First-principles data

At the PBEsol ΔSCF on r2SCAN+rVV10 geometries level, a surface Ga atom (bonded to 3 N, and to Cl of the adsorbate; 0.1 Å below the adsorbate-free surface's top heavy atom; one of 2 alike) beside intact adsorbed ZrCl4 on bare GaN(10-10) surface (adsorbate coverage of 1.01 per nm²) (remark: its lab check passed, but had no case like this) shows a core-level Ga 2p3/2 binding-energy shift (relative to the substrate's own line) of 0.91 eV.